Relaxed structures from a DFT study of the reaction O-H* + SiMe2Cl2 → O-SiMe2Cl* + HCl (first ligand exchange) on α-cristobalite SiO2(101) with 4.9 single silanols per nm²

They can include metastable forms, forms that only their symmetry keeps from distorting, and reference structures, such as a clean host or a free molecule. Many lattices were held, and may come from another functional. Learned potentials proposed many of the starting structures, and made any amorphous part.

A slab (2 C, 2 Cl, 22 H, 64 O and 33 Si atoms), relaxed in r2SCAN+rVV10 with the first 40 atoms held:
123
Lattice="12.8567 0 0 -2.0524 12.6918 0 0 0 27.5" pbc="T T F"
H 7.08 2.814 6
H 3.353 5.987 6
H -0.375 9.16 6
H 8.755 12.333 6
H 1.73 0.184 6.474
H 10.859 3.357 6.474
H 7.132 6.53 6.474
H 3.405 9.703 6.474
O 5.86 1.102 7.332
O 2.133 4.275 7.332
O 11.262 7.448 7.332
O 7.535 10.621 7.332
Si 6.589 2.542 7.355
Si 2.862 5.715 7.355
Si -0.866 8.888 7.355
Si 8.264 12.061 7.355
Si 2.254 0.294 7.843
O 9.266 0.518 7.774
Si 11.383 3.467 7.843
O 5.539 3.691 7.774
Si 7.656 6.64 7.843
O 1.812 6.864 7.774
Si 3.929 9.813 7.843
O 10.942 10.037 7.774
O 0 2.816 7.898
O 9.129 5.989 7.898
O 5.402 9.162 7.898
O 1.675 12.335 7.898
Si 5.232 0.017 8.345
O 2.383 1.84 8.29
Si 1.505 3.19 8.345
O 11.512 5.013 8.29
Si 10.634 6.363 8.345
O 7.785 8.186 8.29
Si 6.907 9.536 8.345
O 4.058 11.358 8.29
O 7.806 2.577 8.414
O 4.078 5.75 8.414
O 0.351 8.923 8.414
O 9.48 12.096 8.414
Si 10.777 11.239 8.848
Si 9.107 1.72 8.854
O 10.409 2.676 8.865
Si 5.377 4.893 8.858
O 6.681 5.846 8.866
Si 1.645 8.066 8.853
O 2.956 9.013 8.869
O -0.773 12.189 8.866
O 5.273 0.628 9.839
O 1.548 3.832 9.822
O 10.663 7.004 9.823
O 6.953 10.145 9.837
O 10.539 10.667 10.336
O 8.927 1.152 10.356
O 5.176 4.35 10.37
O 1.397 7.515 10.352
O 0.118 2.116 11.2
O 9.221 5.312 11.215
O 1.794 11.621 11.246
Si 4.635 0.346 11.293
Si 0.886 3.541 11.258
Si 10.002 6.733 11.265
O 5.502 8.48 11.267
Si 6.312 9.889 11.291
O 3.607 1.546 11.635
O -0.15 4.729 11.605
O 8.981 7.927 11.624
O 5.293 11.099 11.61
Si 9.413 1.354 11.89
Si 5.65 4.518 11.911
Si 1.9 7.662 11.881
Si 11.068 10.846 11.854
O 3.377 7.023 12.01
O -0.319 10.196 11.982
O 10.891 0.748 12.121
O 7.135 3.928 12.117
O 9.516 2.919 12.286
O -1.641 12.405 12.26
O 5.792 0.351 12.423
Si 12.444 1.098 12.355
O 2.045 3.548 12.386
Si 8.682 4.298 12.366
O 5.728 6.071 12.373
O 11.168 6.727 12.386
Si 4.893 7.453 12.355
O 2.028 9.206 12.357
O 7.461 9.885 12.424
Si 1.198 10.596 12.354
O 8.371 0.566 12.837
Si 3.36 2.681 12.763
O 4.624 3.688 12.85
Si -0.385 5.848 12.753
O 0.892 6.841 12.847
Si 8.799 9.044 12.792
O 10.043 10.077 12.832
Si 5.087 12.211 12.774
O -0.178 1.811 13.807
O 8.872 5.015 13.82
O 5.009 8.259 13.773
O 1.3 11.357 13.788
H 0.729 1.765 14.145
O 2.998 1.976 14.186
H 9.776 5.021 14.167
O -0.728 5.115 14.167
O 8.667 8.34 14.241
H 4.954 10.495 14.169
O 4.933 11.462 14.206
H 3.365 1.096 14.346
H -0.444 4.196 14.261
H 8.532 7.385 14.251
H 1.74 10.904 14.519
H 4.736 7.817 14.581
Cl 2.843 9.589 16.152
H 5.689 11.412 16.517
Cl 4.742 0.192 16.6
Si 3.425 11.145 17.414
C 5.262 11.197 17.498
H 5.65 10.24 17.856
H 5.576 11.977 18.198
H 1.505 10.8 18.912
C 2.588 10.859 19.034
H 2.937 9.926 19.484
H 2.814 11.679 19.721

A slab (2 C, 2 Cl, 22 H, 64 O and 33 Si atoms), relaxed in r2SCAN+rVV10 with the first 40 atoms held:
123
Lattice="12.8567 0 0 -2.0524 12.6918 0 0 0 27.5" pbc="T T F"
H 7.08 2.814 6
H 3.353 5.987 6
H -0.375 9.16 6
H 8.755 12.333 6
H 1.73 0.184 6.474
H 10.859 3.357 6.474
H 7.132 6.53 6.474
H 3.405 9.703 6.474
O 5.86 1.102 7.332
O 2.133 4.275 7.332
O 11.262 7.448 7.332
O 7.535 10.621 7.332
Si 6.589 2.542 7.355
Si 2.862 5.715 7.355
Si -0.866 8.888 7.355
Si 8.264 12.061 7.355
Si 2.254 0.294 7.843
O 9.266 0.518 7.774
Si 11.383 3.467 7.843
O 5.539 3.691 7.774
Si 7.656 6.64 7.843
O 1.812 6.864 7.774
Si 3.929 9.813 7.843
O 10.942 10.037 7.774
O 0 2.816 7.898
O 9.129 5.989 7.898
O 5.402 9.162 7.898
O 1.675 12.335 7.898
Si 5.232 0.017 8.345
O 2.383 1.84 8.29
Si 1.505 3.19 8.345
O 11.512 5.013 8.29
Si 10.634 6.363 8.345
O 7.785 8.186 8.29
Si 6.907 9.536 8.345
O 4.058 11.358 8.29
O 7.806 2.577 8.414
O 4.078 5.75 8.414
O 0.351 8.923 8.414
O 9.48 12.096 8.414
Si 9.111 1.723 8.841
Si 5.377 4.889 8.847
Si 10.776 11.237 8.847
O 10.409 2.68 8.866
O 6.678 5.848 8.867
Si 1.652 8.065 8.854
O 2.953 9.024 8.868
O -0.773 12.189 8.867
O 5.266 0.645 9.834
O 1.555 3.834 9.822
O 10.659 7 9.828
O 6.874 10.181 9.837
O 8.956 1.123 10.331
O 5.182 4.257 10.32
O 10.534 10.655 10.331
O 1.479 7.48 10.352
O 0.168 2.121 11.232
Si 4.638 0.383 11.295
Si 0.92 3.555 11.272
O 9.259 5.329 11.279
Si 10.038 6.748 11.296
O 5.548 8.478 11.31
Si 6.32 9.898 11.329
O 1.812 11.655 11.264
O -0.116 4.737 11.629
O 3.623 1.579 11.67
O 9.026 7.947 11.666
Si 9.5 1.352 11.836
Si 5.739 4.452 11.827
Si -1.734 10.82 11.829
O 5.276 11.042 11.824
Si 1.993 7.651 11.879
O -0.27 10.146 11.902
O 7.204 3.803 12.004
O 10.957 0.705 12.082
O 3.469 7.028 12.087
O 9.628 2.91 12.217
O 5.883 6.02 12.158
O -1.562 12.38 12.222
Si 12.508 1.061 12.349
O 2.104 9.213 12.294
Si 1.23 10.574 12.317
O 5.82 0.392 12.401
O 2.086 3.581 12.393
Si 8.718 4.243 12.357
O 11.229 6.755 12.39
Si 5.027 7.365 12.368
O 7.537 9.949 12.382
O 8.445 0.591 12.793
Si 3.414 2.745 12.779
O 4.706 3.713 12.828
Si -0.326 5.877 12.765
O 0.963 6.856 12.841
Si 8.845 9.091 12.805
Si 5.115 12.304 12.813
O 10.133 10.067 12.855
O -0.146 1.715 13.831
O 1.309 11.29 13.775
O 8.778 4.838 13.861
O 5.355 7.85 13.881
H 0.748 1.652 14.195
O 3.073 2.124 14.244
H 9.642 5.078 14.216
O -0.651 5.181 14.198
H -0.317 4.288 14.339
O 8.662 8.469 14.285
H 7.84 7.989 14.441
H 4.67 8.288 14.405
O 4.974 11.853 14.395
H 1.429 10.71 14.534
H 3.766 1.617 14.678
H 9.73 0.802 15.013
H 3.961 10.534 14.976
Cl 6.61 1.975 15.341
Cl 3.291 9.553 15.557
Si 7.454 0.119 15.702
C 9.284 0.274 15.856
H 7.684 11.97 15.908
H 9.541 0.813 16.772
H 3.534 12.098 17.167
C 4.623 12.142 17.235
H 4.992 11.141 17.476
H 6.934 0.115 18.064

A slab (2 C, 2 Cl, 22 H, 64 O and 33 Si atoms), relaxed in r2SCAN+rVV10 with the first 40 atoms held:
123
Lattice="12.8567 0 0 -2.0524 12.6918 0 0 0 27.5" pbc="T T F"
H 7.08 2.814 6
H 3.353 5.987 6
H -0.375 9.16 6
H 8.755 12.333 6
H 1.73 0.184 6.474
H 10.859 3.357 6.474
H 7.132 6.53 6.474
H 3.405 9.703 6.474
O 5.86 1.102 7.332
O 2.133 4.275 7.332
O 11.262 7.448 7.332
O 7.535 10.621 7.332
Si 6.589 2.542 7.355
Si 2.862 5.715 7.355
Si -0.866 8.888 7.355
Si 8.264 12.061 7.355
Si 2.254 0.295 7.843
O 9.267 0.518 7.773
Si 11.383 3.467 7.843
O 5.539 3.691 7.773
Si 7.656 6.64 7.843
O 1.812 6.864 7.773
Si 3.929 9.813 7.843
O 10.941 10.037 7.773
O 0 2.816 7.898
O 9.129 5.989 7.898
O 5.402 9.162 7.898
O 1.675 12.335 7.898
Si 5.232 0.017 8.345
O 2.383 1.84 8.29
Si 1.505 3.19 8.345
O 11.512 5.013 8.29
Si 10.634 6.363 8.345
O 7.785 8.186 8.29
Si 6.907 9.536 8.345
O 4.058 11.358 8.29
O 7.806 2.577 8.414
O 4.078 5.75 8.414
O 0.351 8.923 8.414
O 9.481 12.096 8.414
Si 9.107 1.72 8.854
O 10.409 2.676 8.864
Si 5.378 4.893 8.856
O 6.682 5.846 8.865
Si 1.65 8.067 8.855
O 2.956 9.018 8.867
Si 10.776 11.238 8.85
O -0.773 12.188 8.868
O 5.265 0.632 9.836
O 1.533 3.824 9.827
O 10.675 7.007 9.82
O 6.926 10.17 9.827
O 10.535 10.661 10.341
O 8.929 1.157 10.356
O 5.178 4.334 10.36
O 1.439 7.517 10.362
O 0.113 2.116 11.232
O 9.206 5.317 11.194
Si 9.991 6.733 11.248
O 5.478 8.493 11.24
O 1.741 11.661 11.243
Si 4.609 0.373 11.285
Si 0.873 3.547 11.268
Si 6.261 9.914 11.271
O 3.593 1.589 11.608
O -0.166 4.737 11.608
O 8.963 7.931 11.581
O 5.246 11.117 11.617
Si 9.398 1.366 11.894
Si 5.652 4.527 11.899
Si 1.909 7.691 11.903
Si 11.037 10.831 11.869
O -0.348 10.192 12.034
O 10.871 0.756 12.143
O 7.132 3.928 12.122
O 3.387 7.087 12.111
O 9.514 2.932 12.286
O 5.757 6.088 12.309
O -1.684 12.387 12.287
O 5.758 0.373 12.419
Si 12.425 1.097 12.381
O 2.032 3.574 12.396
Si 8.677 4.308 12.357
O 11.143 6.736 12.385
Si 4.927 7.472 12.381
O 2.006 9.243 12.355
O 7.429 9.917 12.391
Si 1.176 10.631 12.36
Si -0.398 5.866 12.748
Si 8.737 9.037 12.743
O 8.34 0.589 12.829
Si 3.354 2.708 12.755
O 4.615 3.718 12.843
O 0.87 6.867 12.835
O 10.012 10.035 12.841
Si 5.054 12.235 12.785
O -0.188 1.794 13.836
O 8.892 5.053 13.797
O 5.088 8.191 13.836
O 1.327 11.426 13.768
H 0.724 1.761 14.164
O 3.002 1.976 14.167
H 9.784 4.987 14.169
O -0.747 5.147 14.168
H 8.615 7.332 14.182
H 5.978 8.198 14.215
O 8.424 8.281 14.152
O 4.928 11.533 14.233
H 3.395 1.105 14.31
H -0.41 4.252 14.303
H 4.758 10.584 14.254
H -0.731 8.627 14.359
H 1.44 10.937 14.599
H -1.041 11.723 14.936
H 10.697 8.233 15.324
C -1.082 8.412 15.373
H -0.586 7.508 15.732
H 10.317 11.376 15.816
C -1.452 11.453 15.913
Si -0.754 9.843 16.482
Cl 1.32 10.057 16.628
H -1.225 12.253 16.622
Cl -1.419 9.424 18.374

A slab (2 C, 2 Cl, 22 H, 64 O and 33 Si atoms), relaxed in r2SCAN+rVV10 with the first 40 atoms held:
123
Lattice="12.8567 0 0 -2.0524 12.6918 0 0 0 27.5" pbc="T T F"
H 7.08 2.814 6
H 3.353 5.987 6
H -0.375 9.16 6
H 8.755 12.333 6
H 1.73 0.184 6.474
H 10.859 3.357 6.474
H 7.132 6.53 6.474
H 3.405 9.703 6.474
O 5.86 1.102 7.332
O 2.133 4.275 7.332
O 11.262 7.448 7.332
O 7.535 10.621 7.332
Si 6.589 2.542 7.355
Si 2.862 5.715 7.355
Si -0.866 8.888 7.355
Si 8.264 12.061 7.355
Si 2.254 0.295 7.843
O 9.267 0.518 7.773
Si 11.383 3.467 7.843
O 5.539 3.691 7.773
Si 7.656 6.64 7.843
O 1.812 6.864 7.773
Si 3.929 9.813 7.843
O 10.941 10.037 7.773
O 0 2.816 7.898
O 9.129 5.989 7.898
O 5.402 9.162 7.898
O 1.675 12.335 7.898
Si 5.232 0.017 8.345
O 2.383 1.84 8.29
Si 1.505 3.19 8.345
O 11.512 5.013 8.29
Si 10.634 6.363 8.345
O 7.785 8.186 8.29
Si 6.907 9.536 8.345
O 4.058 11.358 8.29
O 7.806 2.577 8.414
O 4.078 5.75 8.414
O 0.351 8.923 8.414
O 9.481 12.096 8.414
Si 9.107 1.72 8.85
O 10.409 2.676 8.865
Si 5.38 4.892 8.852
O 6.68 5.849 8.865
Si 1.649 8.065 8.854
O 2.953 9.02 8.867
Si 10.778 11.239 8.851
O -0.772 12.191 8.867
O 5.249 0.641 9.834
O 1.538 3.826 9.827
O 10.667 7.022 9.815
O 6.912 10.17 9.829
O 8.924 1.145 10.348
O 5.204 4.305 10.349
O 1.44 7.484 10.348
O 10.554 10.676 10.348
O 0.116 2.128 11.236
O 9.214 5.345 11.204
Si 4.602 0.407 11.29
Si 0.877 3.558 11.268
Si 9.994 6.766 11.252
O 5.465 8.54 11.294
Si 6.263 9.948 11.29
O 1.745 11.692 11.295
O 3.592 1.625 11.625
O -0.158 4.751 11.608
O 8.973 7.962 11.601
O 5.265 11.173 11.627
Si 9.425 1.368 11.872
Si 5.693 4.54 11.876
Si 1.934 7.67 11.881
Si 11.066 10.845 11.875
O -0.322 10.204 12.038
O 10.89 0.736 12.109
O 7.166 3.928 12.135
O 3.405 7.044 12.08
O 9.556 2.936 12.239
O 5.805 6.105 12.235
O 2.053 9.232 12.276
O -1.643 12.404 12.295
O 5.766 0.432 12.412
Si 12.435 1.097 12.374
O 2.03 3.576 12.404
Si 8.716 4.311 12.354
O 11.159 6.767 12.375
Si 4.933 7.46 12.388
O 7.444 9.961 12.394
Si 1.208 10.599 12.373
Si -0.389 5.891 12.739
O 8.373 0.618 12.84
Si 3.378 2.759 12.765
O 4.645 3.759 12.837
O 0.892 6.872 12.832
Si 8.749 9.08 12.758
O 10.031 10.067 12.842
Si 5.061 12.296 12.781
O -0.226 1.797 13.836
O 8.968 5.007 13.81
O 5.043 8.065 13.885
O 1.446 11.162 13.881
H 9.891 5.006 14.109
H 1.101 12.033 14.106
H 0.662 1.748 14.215
O 3.055 2.06 14.199
O -0.774 5.177 14.155
H 5.921 8.281 14.223
O 8.416 8.358 14.175
H -0.397 4.306 14.328
H 8.719 7.451 14.298
O 4.93 11.657 14.26
H 6.886 2.242 14.4
H 4.089 11.247 14.491
H 3.76 1.817 14.818
H 5.943 3.492 15.232
C 6.792 2.81 15.33
H 7.694 3.419 15.448
H 6.065 12.561 16.219
Cl 4.842 0.571 16.439
Si 6.585 1.684 16.769
C 7.971 0.517 17.087
H 8.89 1.081 17.27
H 5.718 12.587 17.963
Cl 6.223 2.804 18.452
